[r2SCAN meta-GGA] Pt2Pd3Cu (P4/mmm): density of states within about 0.2 eV of the Fermi level = 1.446 states/eV per atom
[r2SCAN+D3(BJ)+SOC] HfAuZn4 (P6/mmm), (11-20) surface, 8.6 Å film: density of states within about 0.2 eV of the Fermi level = 0.441 states/eV per atom
[HSE06 hybrid DFT] BaPdCuGa (11-20) surface (R3m), 8.7 Å film: density of states within about 0.2 eV of the Fermi level = 0.554 states/eV per atom
[DFT (PBEsol)] LaIrIn2 (010) surface (Cmcm), 10.2 Å film: density of states within about 0.2 eV of the Fermi level = 0.610 states/eV per atom
[r2SCAN meta-GGA] SrPdTe (P-6m2): density of states within about 0.2 eV of the Fermi level = 0.043 states/eV per atom
[DFT (PBEsol)] SrCa2Au3 (101) surface (P4/mmm), 13.8 Å film: density of states within about 0.2 eV of the Fermi level = 0.671 states/eV per atom
[DFT (PBEsol)] Au2Ag6Sb (Immm), (010) surface, 4.3 Å film: density of states within about 0.2 eV of the Fermi level = 0.338 states/eV per atom
[r2SCAN meta-GGA] ZrAu2Al (Fm-3m), (110) surface, 7.0 Å film: density of states within about 0.2 eV of the Fermi level = 0.709 states/eV per atom
[EV93] SrScP, (100) film, about 10 Å thick (on the ordered crystal's own axes): density of states within about 0.2 eV of the Fermi level = 0.816 states/eV per atom
[optB88-vdW] HfZr2STe5 (Cm): density of states within about 0.2 eV of the Fermi level = 0.222 states/eV per atom
[r2SCAN meta-GGA] TiTa2W2Mo4 (100) surface (C2/m), 19.2 Å film: density of states within about 0.2 eV of the Fermi level = 0.640 states/eV per atom
[r2SCAN+rVV10] Co4CuGa5 (110) surface (P4/mmm), 8.0 Å film: density of states within about 0.2 eV of the Fermi level = 0.463 states/eV per atom, largest spin moment on one atom = 1.230 μB